Calculated properties

3R-MoS2 [R3m], H on S's site, on the 3a site with 3 Mo neighbours at a mean 2.40 Å; HSE; nearest-neighbour H–Mo distance, charge state +1: 2.06 angstrom; H displacement from the ideal lattice site, charge state +1: 0.54 angstrom; nearest-neighbour H–Mo distance, charge state 0: 2.03 angstrom; H displacement from the ideal lattice site, charge state 0: 0.60 angstrom
2H-MoSe2, H at an interstitial site (H_i); HSE; nearest-neighbour H–Mo distance, charge state 0: 1.82 angstrom; nearest-neighbour H–Mo distance, charge state -1: 1.79 angstrom